DFT results

[DFT-r2SCAN] moly disilicide (MoSi2) (space group I4/mmm), cleavage through a sheet of Fe on Mo sites in the (001) plane, C11b structure, 2.44 Fe per nm² or 1 per 4 primitive cells of the plane, neutral cell, cut between atomic planes 1.33 Å apart, with Si outermost on both sides (remark: not checked against measurements): change in relaxed work of separation per Fe atom (bulk-to-surface segregation energy, negative if embrittling) = -1.25 eV, relative change in relaxed W_sep vs. the pure crystal = -9.9 %, Griffith work of fracture after relaxation (both fracture surfaces together) = 4.44 J/m²